Computed values

Calculations on CuAu-I ordered InGaAs2 [P-4m2] with DFT (LDA) (remark: doubtful: it includes the strain energy of another functional's geometry) yield an energy relative to the P3m1 phase of -18.88 meV atom⁻¹. Calculations on rhombohedral ZnHfN$_{2}$ [No. 166] with DFT-PBEsol (remark: doubtful: two programs disagree under PBEsol) yield an energy relative to the P3m1 phase of 104.5 meV atom⁻¹. Calculations on rhombohedral ordered MgS$_{0.5}$Te$_{0.5}$ [No. 160] with PBEsol+D3 yield an energy relative to the P3m1 phase of 9.22 meV atom⁻¹. Calculations on AgGaS2 [R3m] with r2SCAN+D3(BJ) yield an energy relative to the P3m1 phase of 33.19 meV atom⁻¹.